First-principles data

compound; space group; system; method; remark; result; experiment
L12 FePt3; Pm-3m; Sc substituting for Pt, 1 in 24; PBEsol; not the ground state; "unit cell dimension a 3.865 Å; average bond length at the dopant site (12 nearest neighbors) 2.746 Å; relative variation of the volume per atom 0.554 %"; -
InP(001); P42/mnm, tetragonal; 10.4 Å film; WC; -; conduction band minimum below the vacuum level 4.4 eV; InP (F-43m): electron affinity 4.4 eV (300 K)